Relaxed structures from a DFT study of these cases:
- an O vacancy with added 2 H near the interface of amorphous ZrO2 on amorphous SiO2
- an O vacancy near the interface of amorphous ZrO2 on amorphous SiO2

They can include metastable forms and reference structures, such as a clean host or a free molecule. Learned potentials proposed many of the starting structures, and made any amorphous part.

A periodic cell (H2O149Si35Zr40, charge +2), relaxed in r2SCAN:
226
Lattice="11 0 0 0 11 0 0 0 24.5741" pbc="T T T"
Zr 8.03 7.401 0.006
O 7.023 3.724 0.06
Si 7.985 2.405 0.16
Zr 3.25 10.786 0.241
O 0.736 8.684 0.444
O 1.188 3.307 0.533
O 7.042 1.288 0.943
Zr 4.318 7.588 0.906
O 9.298 2.847 1.052
Zr 10.622 4.701 1.118
O 6.233 8.012 1.214
Zr 10.758 10.328 1.201
O 1.548 0.307 1.294
O 8.714 5.873 1.369
O 9.014 8.748 1.358
Zr 7.241 10.113 1.471
O 3.943 0.885 1.89
O 9.069 0.169 2.01
O 3.296 9.237 1.977
Zr 2.235 2.185 2.066
O 0.606 5.992 2.313
O 4.183 3.361 2.485
O 3.43 6.69 2.515
Zr 5.672 1.968 2.718
O 0.2 9.175 2.944
O 0.245 1.738 3.004
O 7.383 3.054 2.988
Zr 7.84 5.043 3.022
O 5.806 10.816 2.956
Zr 9.266 1.957 3.093
O 9.786 4.229 3.215
Zr 1.691 7.75 3.233
O 7.522 9.168 3.301
O 1.752 3.708 3.433
Zr 9.338 8.329 3.38
O 5.899 5.469 3.624
Zr 3.689 10.497 3.55
Zr 3.845 5.01 3.683
O 2.582 1.111 3.987
O 8.281 6.663 4.232
Zr 0.339 5.123 4.347
O 8.171 0.655 4.387
O 10.906 7.227 4.48
O 2.689 8.839 4.615
O 5.388 1.734 4.692
O 2.167 6.071 4.691
Zr 6.691 10.154 4.88
Zr 1.125 2.103 5.008
O 9.959 2.408 5.214
O 9.2 9.144 5.329
O 4.683 10.227 5.281
O 3.823 3.894 5.431
O 7.53 4.432 5.543
O 6.158 8.232 5.522
O 0.256 0.249 5.585
Zr 6.513 6.247 5.566
O 4.468 6.324 5.681
O 1.188 3.954 5.891
O 10.113 5.407 6.044
Zr 9.19 0.446 6.117
Zr 4.156 8.412 6.24
Zr 9.823 7.431 6.274
Zr 4.441 2.182 6.399
Zr 9.027 3.702 6.556
O 2.37 1.593 6.725
Zr 2.72 5.204 6.68
O 7.307 10.704 6.776
O 8.027 6.826 7.114
Zr 0.966 10.246 7.113
O 8.373 1.906 7.257
O 0.441 8.2 7.258
O 2.856 9.717 7.408
O 3.164 7.033 7.646
O 4.874 0.558 7.667
O 5.871 2.889 7.719
O 9.948 10.436 7.796
O 3.36 3.714 8.066
O 1.129 5.598 8.104
O 5.114 8.745 8.066
O 0.057 2.997 8.235
Zr 6.783 1.012 8.334
O 5.745 5.78 8.322
O 8.841 4.292 8.528
Zr 1.863 2.26 8.666
O 1.1 0.321 8.83
Zr 7.775 5.951 8.934
Zr 1.565 7.465 8.908
Zr 3.959 10.391 9.085
Zr 5.066 3.982 9.413
Zr 10.829 4.627 9.415
Zr 4.755 7.335 9.431
O 3.412 1.36 9.715
O 9.642 6.452 9.674
O 8.439 1.081 9.767
O 3.068 8.538 9.782
O 6.048 10.467 9.79
Zr 10.222 10.798 9.788
O 0.237 8.883 9.916
O 3.689 5.767 10.102
O 5.986 2.213 10.216
O 7 7.503 10.236
O 6.901 4.622 10.318
O 1.388 3.561 10.498
O 1.027 6.25 10.642
Zr 7.954 2.872 10.761
O 9.804 3.753 11.068
H 6.966 6.996 11.07
O 10.874 0.973 11.186
Zr 10.452 7.546 11.246
O 9.055 9.412 11.175
O 4.016 3.669 11.278
Zr 6.816 9.528 11.342
O 5.005 8.255 11.393
O 3.845 10.557 11.453
Zr 4.15 1.683 11.653
Zr 2.573 5.079 11.704
H 9.098 9.961 11.987
Zr 0.217 2.664 12.12
Si 4.119 9.246 12.349
O 7.531 10.998 12.41
O 2.332 1.883 12.601
O 7.874 2.526 12.673
O 0.479 7.575 12.905
O 5.48 1.527 13.094
O 7.351 8.169 13.091
O 3.455 5.964 13.243
Si 7.059 1.272 13.312
O 0.994 4.362 13.253
O 2.964 8.665 13.276
O 5.4 9.684 13.33
Si 8.595 7.037 13.359
Si 1.743 1.321 14.047
O 0.24 1.888 13.97
O 1.686 10.73 13.998
O 7.769 5.856 14.159
Si 6.274 8.634 14.264
Si 0.095 7.494 14.483
O 9.499 7.794 14.543
O 9.646 4.161 14.575
Si 4.335 6.091 14.593
O 5.386 7.35 14.552
Si 2.255 9.36 14.58
Si 0.239 4.515 14.74
O 7.471 0.986 14.833
O 5.042 4.642 14.768
O 0.435 6.067 15.114
O 2.748 1.818 15.177
O 1.032 8.562 15.234
Si 8.35 4.847 15.298
O 7.094 9.42 15.394
O 3.394 9.567 15.692
O 7.205 3.833 15.853
Si 7.716 10.853 15.944
O 3.581 6.392 16.008
O 0.712 3.732 16.058
Si 5.598 3.884 16.103
O 4.987 2.399 16.309
O 9.274 10.87 16.393
Si 3.478 1.916 16.619
O 8.863 5.703 16.572
O 0.43 1.29 17.089
O 6.885 0.206 17.27
Si 3.472 9.937 17.267
O 3.37 0.524 17.403
Si 0.982 2.823 17.362
O 5.027 4.694 17.397
Si 4.351 6.176 17.439
O 2.589 2.9 17.542
Si 10.084 0.543 17.64
O 5.651 7.117 17.638
O 4.916 9.56 17.808
O 2.435 9.077 18.143
Si 8.98 5.691 18.176
O 9.237 1.677 18.449
Si 6.245 10.231 18.37
O 10.338 6.439 18.621
O 3.303 6.553 18.606
O 0.28 3.307 18.74
O 8.834 4.193 18.728
O 7.175 8.956 18.729
O 10.368 10.411 18.758
O 7.817 6.459 18.932
Si 6.593 7.45 18.909
Si 9.76 3 19.236
Si 2.661 7.909 19.254
O 5.963 0.098 19.686
O 1.262 7.56 19.895
Si 10.729 7.154 20.014
O 5.866 7.215 20.332
Si 9.882 10.103 20.276
O 9.896 8.495 20.41
O 3.607 8.465 20.465
O 8.41 10.666 20.655
Si 7.003 0.433 20.862
O 7.202 2.024 20.93
O 9.645 2.863 20.859
O 10.528 6.097 21.241
Si 4.676 7.612 21.337
O 10.915 10.861 21.288
Si 8.311 2.825 21.783
O 3.899 6.316 21.92
O 7.739 4.291 22.146
O 6.277 10.989 22.234
O 5.351 8.51 22.532
Si 0.412 0.34 22.737
O 1.063 7.521 22.718
O 0.98 1.876 22.754
Si 10.698 6.588 22.773
O 5.154 4.224 22.866
O 2.556 4.129 22.95
Si 3.837 5.155 23.06
O 1.706 10.299 23.115
O 8.494 2.056 23.223
O 9.445 7.47 23.245
Si 6.078 9.771 23.237
Si 6.652 4.623 23.308
Si 1.939 2.819 23.681
O 6.752 6.167 23.702
Si 1.587 8.686 23.668
O 10.39 0.05 23.933
O 10.815 5.391 23.87
O 7.481 9.399 23.972
O 3.159 8.648 24.075
O 3.061 1.821 24.315
O 3.888 5.914 24.491
O 5.239 10.283 24.554

A periodic cell (H2O149Si35Zr40, charge +2), relaxed in r2SCAN:
226
Lattice="11 0 0 0 11 0 0 0 24.5741" pbc="T T T"
Si 7.972 2.429 0.206
O 7.058 3.803 0.155
Zr 3.263 10.784 0.276
O 0.729 8.698 0.42
O 1.217 3.303 0.54
Zr 4.315 7.576 0.941
O 7.023 1.326 0.987
O 9.291 2.872 1.083
Zr 10.677 4.712 1.097
O 6.232 8.003 1.195
Zr 10.761 10.33 1.214
O 1.56 0.301 1.326
O 8.793 5.927 1.25
O 9.015 8.76 1.337
Zr 7.235 10.118 1.476
O 3.947 0.875 1.938
O 9.056 0.174 1.993
O 3.302 9.22 2.003
Zr 2.239 2.183 2.1
O 0.611 5.993 2.32
O 4.167 3.341 2.544
O 3.458 6.663 2.574
Zr 5.657 1.951 2.81
Zr 7.813 5.026 2.777
O 0.179 9.133 2.933
O 0.226 1.713 3.014
O 5.808 10.791 2.988
Zr 9.243 1.948 3.106
O 7.386 3.053 3.071
O 9.732 4.265 3.176
Zr 1.682 7.722 3.272
O 7.506 9.088 3.259
O 1.693 3.695 3.445
Zr 9.333 8.259 3.357
Zr 3.682 10.47 3.587
O 5.955 5.263 3.739
Zr 3.846 4.993 3.768
O 2.579 1.096 4.042
O 8.213 6.495 4.146
O 8.129 0.617 4.355
Zr 0.254 5.125 4.368
O 10.863 7.213 4.484
O 2.675 8.814 4.633
O 2.113 6.044 4.73
O 5.33 1.729 4.758
Zr 6.701 10.039 4.868
Zr 1.085 2.082 5.001
O 9.908 2.397 5.206
O 9.141 9.124 5.263
O 4.698 10.145 5.284
O 3.649 3.794 5.455
O 6.131 8.126 5.495
O 0.212 0.228 5.57
O 4.478 6.207 5.649
Zr 6.589 6.171 5.584
O 1.026 3.931 5.902
Zr 9.155 0.418 6.076
O 10.028 5.462 6.085
Zr 4.151 8.322 6.249
Zr 9.837 7.507 6.353
Zr 4.316 2.114 6.455
O 7.593 4.68 6.676
Zr 2.649 5.171 6.703
O 7.296 10.649 6.745
O 2.23 1.495 6.817
Zr 9.359 3.607 6.838
O 8.337 1.897 7.211
O 8.04 7.139 7.156
Zr 0.993 10.383 7.186
O 0.456 8.306 7.257
O 2.797 9.619 7.498
O 4.806 0.451 7.607
O 3.161 6.977 7.617
O 5.735 2.791 7.765
O 9.937 10.485 7.806
O 5.105 8.672 8.036
O 3.251 3.689 8.092
O 1.059 5.673 8.065
O 0.063 3.105 8.182
Zr 6.718 0.933 8.259
O 5.657 5.713 8.308
Zr 7.73 5.744 8.652
Zr 1.819 2.251 8.811
O 8.935 4.062 8.869
Zr 1.614 7.568 8.875
O 1.03 0.377 8.959
Zr 3.999 10.333 9.127
Zr 5.021 3.952 9.437
Zr 10.898 4.759 9.469
Zr 4.835 7.295 9.461
O 9.605 6.43 9.559
O 8.305 0.995 9.664
O 3.448 1.358 9.687
O 6.045 10.419 9.697
O 3.146 8.493 9.833
Zr 10.098 10.791 9.799
O 0.341 8.952 9.9
O 3.717 5.75 10.132
O 6.988 7.319 10.063
O 6.867 4.552 10.249
O 5.985 2.185 10.298
Zr 7.967 2.818 10.633
O 1.305 3.585 10.551
O 1.029 6.296 10.578
O 8.998 9.279 10.784
H 7.057 6.799 10.885
O 10.489 1.356 10.998
Zr 10.337 7.633 11.09
Zr 7.035 9.469 11.186
O 3.946 3.639 11.276
O 9.762 4.1 11.401
O 5.136 8.299 11.389
O 3.897 10.568 11.441
Zr 4.216 1.665 11.655
Zr 2.574 5.116 11.707
H 9.417 4.761 12.031
Zr 0.196 2.656 12.26
Si 4.199 9.251 12.337
O 7.378 10.985 12.306
O 2.28 1.861 12.505
O 7.947 2.481 12.573
O 0.374 7.531 12.764
O 5.5 1.625 13.138
O 7.313 8.199 13.067
O 2.95 8.623 13.137
Si 7.077 1.273 13.245
O 3.498 5.938 13.238
O 1.034 4.343 13.323
Si 8.53 7.038 13.305
O 5.281 9.694 13.497
Si 1.874 1.363 14.033
O 0.298 1.708 13.991
O 7.774 5.821 14.136
O 2.174 10.82 14.133
Si 6.251 8.643 14.273
Si 0.058 7.546 14.352
O 9.705 4.18 14.538
O 9.461 7.784 14.469
Si 2.367 9.287 14.515
Si 4.382 6.052 14.59
O 5.443 7.295 14.574
O 7.552 0.946 14.743
Si 0.285 4.599 14.791
O 5.09 4.604 14.766
O 0.958 8.705 15.005
O 2.782 2.182 15.061
O 0.466 6.167 15.074
Si 8.382 4.831 15.275
O 7.117 9.401 15.401
O 3.438 9.178 15.708
O 7.253 3.808 15.852
Si 7.737 10.848 15.901
O 3.576 6.309 15.985
O 0.71 3.83 16.134
Si 5.643 3.877 16.115
O 5.006 2.405 16.363
O 9.279 10.885 16.408
Si 3.463 1.957 16.52
O 8.936 5.66 16.545
O 3.217 0.441 16.971
O 0.395 1.349 17.083
O 6.886 0.257 17.204
Si 3.45 9.873 17.171
Si 0.984 2.852 17.396
O 5.114 4.742 17.398
Si 4.337 6.179 17.424
Si 10.066 0.588 17.649
O 2.595 2.834 17.57
O 5.546 7.233 17.64
O 4.871 9.722 17.846
O 2.434 9.088 18.143
Si 8.983 5.72 18.152
Si 6.246 10.328 18.341
O 9.226 1.728 18.469
O 3.259 6.528 18.581
O 10.318 6.498 18.611
O 7.139 9.027 18.712
O 0.292 3.328 18.783
O 8.849 4.255 18.793
O 7.768 6.512 18.782
O 10.367 10.466 18.775
Si 6.561 7.518 18.868
Si 2.661 7.906 19.237
Si 9.765 3.038 19.271
O 6.01 0.219 19.648
O 1.258 7.599 19.891
Si 10.727 7.193 20.004
O 5.907 7.237 20.324
Si 9.886 10.138 20.289
O 3.624 8.435 20.446
O 9.888 8.527 20.412
O 8.42 10.712 20.682
Si 7.014 0.489 20.865
O 9.656 2.884 20.897
O 7.207 2.078 20.972
O 10.555 6.115 21.219
Si 4.706 7.611 21.327
O 10.933 10.871 21.305
Si 8.326 2.856 21.826
O 3.961 6.301 21.928
O 6.252 0.013 22.209
O 7.781 4.326 22.216
O 5.356 8.534 22.518
Si 0.443 0.349 22.749
O 1.119 7.526 22.704
O 1.017 1.882 22.759
Si 10.757 6.59 22.751
O 5.193 4.216 22.923
O 2.599 4.119 22.958
Si 3.872 5.152 23.078
O 1.737 10.308 23.122
O 9.501 7.477 23.213
Si 6.07 9.803 23.223
O 8.466 2.079 23.269
Si 6.678 4.659 23.36
Si 1.978 2.813 23.693
O 6.749 6.21 23.711
Si 1.612 8.695 23.667
O 10.888 5.393 23.845
O 10.421 0.077 23.948
O 7.484 9.444 23.951
O 3.177 8.652 24.104
O 3.088 1.811 24.34
O 3.891 5.912 24.508
Zr 8.065 7.467 24.509
O 5.253 10.31 24.557

A periodic cell (H2O149Si35Zr40, charge +4), relaxed in HSE06:
226
Lattice="11 0 0 0 11 0 0 0 24.5741" pbc="T T T"
Si 8.016 2.343 0.234
O 7.099 3.73 0.263
Zr 3.235 10.705 0.298
O 0.735 8.657 0.406
O 1.234 3.249 0.579
Zr 4.352 7.556 0.919
O 7.037 1.232 0.968
O 9.338 2.785 1.094
Zr 10.706 4.69 1.076
O 8.852 5.808 1.165
O 6.262 8.005 1.232
Zr 10.763 10.244 1.218
O 1.551 0.239 1.415
O 9.028 8.688 1.367
Zr 7.273 10.034 1.488
O 9.101 0.147 2.03
O 3.931 0.806 1.967
O 3.336 9.179 2.004
Zr 2.248 2.132 2.103
O 0.605 5.962 2.342
O 4.179 3.275 2.458
O 3.47 6.62 2.531
Zr 5.696 1.884 2.616
Zr 7.841 4.901 2.646
O 0.215 9.044 2.939
O 5.874 10.737 2.938
O 7.43 2.948 3.021
O 0.293 1.707 3.139
Zr 9.296 1.901 3.143
O 9.771 4.194 3.159
Zr 1.75 7.68 3.274
O 7.622 9.117 3.32
O 1.788 3.681 3.442
Zr 9.394 8.202 3.42
O 5.937 5.278 3.52
Zr 3.733 10.429 3.583
Zr 3.829 4.905 3.654
O 8.246 6.442 3.942
O 2.739 1.129 4.231
Zr 0.279 5.09 4.335
O 8.305 0.58 4.463
O 5.499 1.654 4.576
O 10.945 7.163 4.557
O 2.762 8.79 4.604
O 2.169 6.01 4.668
Zr 6.802 10.074 4.872
Zr 1.103 2.106 5.045
O 4.787 10.157 5.249
O 9.901 2.461 5.342
Zr 6.592 6.178 5.288
O 3.761 3.819 5.447
O 9.218 8.952 5.378
O 6.247 8.162 5.512
O 4.55 6.236 5.636
O 0.235 0.262 5.655
O 1.148 3.965 5.895
Zr 4.308 1.948 6.078
O 7.388 4.51 6.067
O 10.085 5.395 6.056
Zr 9.22 0.557 6.239
Zr 4.258 8.337 6.255
Zr 9.981 7.439 6.433
Zr 2.695 5.235 6.607
Zr 9.029 3.79 6.747
O 2.252 1.578 6.83
O 7.39 10.728 6.762
Zr 1.079 10.337 7.184
O 8.204 6.863 7.266
O 2.918 9.708 7.346
O 0.52 8.332 7.425
O 4.794 0.492 7.481
O 8.419 1.957 7.513
O 5.607 2.776 7.479
O 3.129 7.037 7.533
O 10.108 10.597 7.941
O 5.173 8.641 8.037
Zr 6.643 0.999 8.204
O 3.181 3.884 8.151
O 1.07 5.75 8.178
O 0.099 3.128 8.336
Zr 1.856 2.342 8.715
O 8.895 4.32 8.789
O 5.765 5.616 8.874
O 1.417 0.308 9.02
Zr 3.866 10.557 9.033
Zr 4.968 3.761 9.143
Zr 7.767 6.119 9.054
Zr 1.813 7.507 9.05
Zr 10.921 4.8 9.478
Zr 4.958 7.522 9.614
O 5.85 10.676 9.621
O 3.696 1.708 9.662
O 8.265 0.491 9.804
O 6.467 2.48 9.85
O 9.678 6.596 9.764
O 3.258 8.746 9.791
Zr 10.311 10.763 9.881
O 7.073 7.761 9.957
O 0.535 8.941 10.093
O 3.405 6.246 10.158
Zr 8.381 2.58 10.458
O 1.385 3.693 10.603
O 10.425 1.571 10.781
Zr 7.192 9.737 10.799
O 7.574 4.79 10.936
O 0.975 6.369 10.858
O 9.229 9.355 10.976
O 4.148 3.846 11.137
Zr 10.417 7.719 11.158
O 9.852 4.112 11.319
O 5.299 8.63 11.405
H 9.005 4.626 11.512
O 3.86 10.813 11.468
H 6.916 4.852 11.633
Zr 4.103 1.852 11.706
Zr 2.663 5.218 11.657
Zr 0.218 2.804 12.231
Si 4.256 9.486 12.31
O 8.111 2.238 12.351
O 7.198 10.806 12.389
O 2.265 1.997 12.541
O 5.592 1.803 12.939
O 2.952 8.717 12.91
Si 7.096 1.227 13.148
O 9.875 7.132 13.151
O 3.508 5.976 13.261
O 7.39 8.201 13.326
O 0.978 4.359 13.39
O 5.122 9.812 13.66
O 0.21 1.71 13.867
Si 1.776 1.388 14.026
O 2.056 10.839 13.999
Si 8.439 7.262 14.083
O 0.769 8.634 14.276
Si 6.157 8.768 14.325
Si 2.253 9.287 14.266
O 7.821 5.841 14.447
O 9.666 4.088 14.563
Si 4.363 6.1 14.634
O 5.376 7.391 14.632
Si 10.758 7.483 14.632
O 7.489 1.029 14.693
Si 0.23 4.553 14.849
O 5.117 4.668 14.797
O 2.66 2.171 15.081
O 0.417 6.149 15.135
O 9.341 7.888 15.305
Si 8.403 4.661 15.441
O 7.036 9.53 15.443
O 3.031 9.089 15.639
O 7.183 3.734 15.941
Si 7.688 10.975 15.903
O 3.499 6.279 15.996
O 0.698 3.83 16.184
Si 5.563 3.869 16.15
O 4.882 2.406 16.336
O 9.241 0.004 16.373
Si 3.351 1.927 16.54
O 9.14 5.307 16.7
O 3.044 0.398 16.9
O 0.328 1.389 17.134
Si 3.353 9.834 17.059
O 6.913 0.367 17.252
O 5.031 4.731 17.425
O 4.893 9.82 17.425
Si 0.924 2.87 17.475
Si 4.174 6.12 17.475
O 2.535 2.802 17.626
Si 9.971 0.669 17.673
O 5.258 7.272 17.779
O 2.536 9.032 18.174
Si 6.15 10.355 18.244
Si 8.948 5.701 18.251
O 9.145 1.849 18.443
O 7.611 6.521 18.398
O 3.032 6.388 18.588
O 10.207 6.6 18.668
O 6.978 9.027 18.661
O 0.214 3.385 18.834
Si 6.458 7.506 18.832
O 10.246 10.537 18.791
O 8.788 4.366 19.122
Si 2.638 7.832 19.262
Si 9.701 3.072 19.362
O 5.859 0.175 19.596
O 1.199 7.72 19.905
Si 10.685 7.263 20.05
Si 9.793 10.178 20.308
O 6.02 7.159 20.354
O 3.685 8.265 20.431
O 9.819 8.572 20.456
O 8.305 10.713 20.638
Si 6.872 0.437 20.823
O 7.087 2.02 21.013
O 9.591 2.754 20.957
O 10.554 6.136 21.219
Si 4.775 7.477 21.335
O 10.839 10.889 21.339
Si 8.244 2.755 21.858
O 4.051 6.149 21.908
O 6.145 10.887 22.154
O 7.757 4.232 22.294
O 5.364 8.398 22.562
O 1.141 7.484 22.698
Si 0.423 0.32 22.765
O 1.023 1.841 22.785
Si 10.788 6.546 22.76
O 2.627 4.048 23.003
O 5.207 4.11 23.07
Si 3.901 5.073 23.115
O 1.719 10.27 23.117
Si 6.041 9.718 23.22
O 8.417 1.975 23.29
O 9.53 7.413 23.253
Si 6.691 4.58 23.459
Si 1.984 2.754 23.725
Si 1.613 8.659 23.654
O 10.957 5.342 23.832
O 6.765 6.127 23.817
O 10.439 0.045 23.994
O 7.467 9.389 23.952
O 3.168 8.624 24.116
O 3.06 1.739 24.41
O 3.897 5.911 24.498
Zr 8.088 7.424 24.515
O 5.21 10.243 24.538

A periodic cell (H2O149Si35Zr40, charge +4), relaxed in HSE06:
226
Lattice="11 0 0 0 11 0 0 0 24.5741" pbc="T T T"
Si 8.024 2.361 0.234
O 7.095 3.734 0.251
Zr 3.249 10.723 0.278
O 0.74 8.668 0.407
O 1.238 3.249 0.582
Zr 4.372 7.587 0.904
O 7.051 1.241 0.962
O 9.343 2.807 1.102
Zr 10.719 4.686 1.095
O 8.859 5.814 1.202
O 6.286 8.013 1.242
Zr 10.779 10.257 1.224
O 1.572 0.246 1.393
O 9.046 8.702 1.368
Zr 7.288 10.047 1.481
O 3.966 0.819 1.933
O 9.11 0.155 2.033
O 3.348 9.192 1.994
Zr 2.269 2.127 2.105
O 0.637 5.957 2.353
O 4.197 3.295 2.458
O 3.497 6.646 2.516
Zr 5.711 1.903 2.621
Zr 7.873 4.915 2.701
O 0.237 9.049 2.941
O 5.904 10.765 2.934
O 7.441 2.956 3.025
O 0.292 1.706 3.127
Zr 9.313 1.902 3.145
O 9.799 4.2 3.196
Zr 1.777 7.687 3.265
O 7.649 9.14 3.322
Zr 9.414 8.214 3.414
O 1.79 3.67 3.455
O 5.967 5.324 3.521
Zr 3.883 4.944 3.639
Zr 3.75 10.45 3.565
O 8.283 6.475 3.981
O 2.695 1.112 4.118
Zr 0.344 5.083 4.351
O 8.338 0.595 4.488
O 5.484 1.665 4.588
O 10.966 7.154 4.562
O 2.772 8.803 4.595
O 2.217 6.021 4.67
Zr 6.819 10.102 4.86
Zr 1.154 2.107 5.032
O 4.809 10.152 5.219
Zr 6.634 6.21 5.325
O 9.934 2.445 5.358
O 3.843 3.873 5.421
O 9.273 8.964 5.377
O 6.289 8.192 5.509
O 4.591 6.277 5.63
O 0.281 0.276 5.682
O 1.226 3.959 5.915
O 7.423 4.435 5.907
O 10.136 5.367 6.091
Zr 4.432 2.076 6.171
Zr 4.283 8.357 6.218
Zr 9.265 0.544 6.263
Zr 9.992 7.419 6.404
Zr 2.781 5.24 6.631
Zr 9.029 3.768 6.68
O 2.378 1.635 6.764
O 7.436 10.724 6.755
O 8.155 6.797 7.155
Zr 1.092 10.261 7.163
O 2.95 9.72 7.289
O 0.554 8.25 7.415
O 4.841 0.513 7.479
O 5.786 2.792 7.537
O 8.518 1.935 7.64
O 3.193 7.052 7.556
O 10.119 10.484 7.91
O 5.191 8.706 7.999
O 3.371 3.854 8.124
Zr 6.686 0.915 8.244
O 1.192 5.664 8.198
O 0.119 3.068 8.376
Zr 1.951 2.361 8.632
O 8.878 4.292 8.718
O 5.751 5.7 8.663
O 1.445 0.301 8.937
Zr 7.761 6.13 8.989
Zr 1.832 7.45 9.05
Zr 3.861 10.55 8.993
Zr 5.181 3.81 9.216
Zr 10.925 4.758 9.471
Zr 4.963 7.543 9.535
O 3.696 1.659 9.649
O 5.835 10.621 9.641
O 8.272 0.334 9.747
O 9.691 6.577 9.675
O 3.254 8.741 9.755
O 6.533 2.326 9.896
O 7.085 7.748 9.916
Zr 10.296 10.669 9.854
O 0.536 8.876 10.089
Zr 8.511 2.657 10.208
O 3.448 6.246 10.161
O 1.482 3.668 10.541
O 7.225 4.619 10.563
O 10.351 1.46 10.747
O 0.978 6.307 10.845
Zr 7.207 9.716 10.805
O 9.231 9.274 10.994
O 4.209 3.825 11.113
O 9.86 3.941 11.137
Zr 10.411 7.644 11.138
O 5.302 8.594 11.387
H 6.928 4.778 11.462
O 3.856 10.786 11.456
Zr 2.7 5.191 11.614
Zr 4.107 1.815 11.664
Zr 0.266 2.78 12.049
Si 4.263 9.46 12.284
O 7.275 10.883 12.35
O 2.288 1.963 12.501
O 8.102 2.345 12.471
O 2.97 8.705 12.915
O 5.573 1.798 12.952
H 8.508 2.973 13.094
O 9.841 7.113 13.142
Si 7.048 1.215 13.191
O 0.864 4.32 13.317
O 3.459 5.96 13.254
O 7.378 8.229 13.33
O 5.149 9.832 13.615
O 0.162 1.717 13.742
Si 1.711 1.368 13.963
O 1.945 10.807 13.963
Si 8.425 7.287 14.089
O 0.805 8.535 14.283
Si 6.13 8.768 14.323
Si 2.243 9.276 14.255
O 9.511 4.05 14.517
O 7.766 5.893 14.493
Si 4.312 6.111 14.622
O 5.327 7.401 14.6
Si 10.746 7.43 14.621
O 7.453 1.024 14.725
Si 0.113 4.471 14.765
O 5.07 4.683 14.795
O 2.592 2.13 15.04
O 0.324 6.056 15.108
O 9.348 7.899 15.298
Si 8.327 4.692 15.468
O 6.989 9.52 15.464
O 3.042 9.133 15.624
Si 7.645 10.957 15.935
O 7.114 3.757 15.961
O 3.451 6.304 15.983
O 0.562 3.723 16.091
Si 5.49 3.882 16.152
O 4.813 2.417 16.308
O 9.196 10.976 16.396
Si 3.281 1.934 16.504
O 9.124 5.289 16.708
O 2.997 0.416 16.915
Si 3.313 9.855 17.065
O 0.289 1.342 17.156
O 6.864 0.372 17.27
Si 0.846 2.85 17.427
O 4.955 4.737 17.426
Si 4.121 6.139 17.465
O 4.841 9.839 17.473
O 2.459 2.837 17.561
Si 9.928 0.639 17.697
O 5.22 7.28 17.755
O 2.479 9.037 18.157
Si 8.91 5.697 18.258
Si 6.109 10.364 18.275
O 7.573 6.527 18.356
O 9.102 1.83 18.451
O 2.985 6.407 18.58
O 10.162 6.592 18.695
O 6.94 9.03 18.663
O 0.147 3.404 18.776
Si 6.42 7.507 18.811
O 10.197 10.51 18.815
O 8.723 4.359 19.118
Si 9.654 3.072 19.347
Si 2.597 7.85 19.259
O 5.837 0.182 19.63
O 1.161 7.735 19.909
Si 10.655 7.258 20.073
O 5.984 7.146 20.328
Si 9.761 10.165 20.339
O 3.659 8.278 20.416
O 9.785 8.56 20.493
O 8.275 10.703 20.67
Si 6.854 0.447 20.853
O 9.58 2.766 20.944
O 7.082 2.028 21.027
O 10.551 6.127 21.239
Si 4.751 7.486 21.319
O 10.815 10.892 21.349
Si 8.244 2.769 21.861
O 4.024 6.165 21.9
O 6.125 10.91 22.188
O 7.752 4.246 22.289
O 5.363 8.406 22.537
O 1.144 7.484 22.704
Si 0.414 0.33 22.769
O 1.014 1.851 22.784
Si 10.792 6.545 22.778
O 2.618 4.064 23.006
O 5.2 4.134 23.061
Si 3.891 5.092 23.114
O 1.711 10.277 23.106
Si 6.047 9.708 23.222
O 8.439 1.993 23.292
O 9.536 7.413 23.271
Si 6.686 4.592 23.457
Si 1.981 2.764 23.722
Si 1.613 8.669 23.651
O 6.769 6.138 23.82
O 10.961 5.343 23.853
O 7.478 9.38 23.94
O 10.438 0.056 24.003
O 3.171 8.643 24.101
O 3.069 1.747 24.383
O 3.899 5.938 24.492
Zr 8.096 7.421 24.535
O 5.224 10.207 24.556
